formula & symmetry & functional & hyperbolic bandwidth [eV] & mean ε2 over 800–2500 nm (interband only, no Drude term) \\
\hline
Ga$_{5}$Mg$_{2}$ & C2/m & r2SCAN & 0.00 & 97 \\
AlAu$_{4}$Ca$_{2}$Ga$_{3}$ & P$\bar{4}$m2 & r2SCAN & 0.00 & 42 \\
Au$_{2}$Ca$_{2}$In & Immm & r2SCAN & 0.00 & 48 \\
Ag$_{2}$InLa$_{2}$ & P4/mbm & r2SCAN & 0.00 & 35 \\